Calculations on Zn(dmap) adsorbed on Ni(111) (dmap: 1-dimethylamino-2-propoxide) with rev-vdW-DF2 yield a shortest Zn-Ni distance (adsorbate Zn, surface Ni) of 2.32 Å, a shortest O-Ni distance (adsorbate O, surface Ni) of 1.98 Å, a longest carbon-carbon bond length in the adsorbate of 1.53 Å, a C–O bond distance in the adsorbate of 1.44 Å, a Zn–N bond distance in the adsorbate of 2.11 Å and a longest C–N bond in the adsorbed species of 1.49 Å.